Simulation summary

Q: What does HSE give for CdGeN2 (Pna2_1)?
A: The calculated lowest direct bandgap is 2.30 eV, the calculated SOC-corrected band gap is 2.30 eV, the D_calc is 6.77 g/cm^3 and the formation energy ΔEcp relative to the most competing phases is 59 meV per atom.

Task: estimate the HSE result for BaZrTe3 (Pnma).
Answer: calculated lowest direct bandgap 0.34 eV and calculated SOC-corrected band gap 0.20 eV